According to DFT (PBEsol), a film with its surfaces parallel to the (110) planes of FeTiSb (about 8 Å thick, with Zn for the outermost Ti) has a WF of 4.2 eV.
According to SevenNet-l3i5 (machine-learned potential), hexagonal Rh3Fe3SiGe2 (space group P-6, #174) (remark: doubtful: the cell and its end members may not have kept one structure) has an enthalpy of mixing ΔH_mix from the P-62m end members FeRhGe and FeRhSi of 17.50 meV per atom.
At the PBE0 level, neutral chlorine on the platinum site in orthorhombic PtCs2Cl3F3 (space group Fmm2, #42) (36-atom cell) (remark: doubtful: the cell's symmetry or starting geometry may have kept it from a lower structure) shows a calculated maximum gap around the Fermi energy of 1.847 eV, a calculated occupied-unoccupied gap of 1.847 eV and a maximum atom-resolved spin moment of 0.320 Bohr magnetons.
According to DFT (PBEsol), a neutral Pt vacancy in Fe2PtNi (space group Cmmm) (32-atom cell, from the pure elements) has an E_form of 2.7 eV.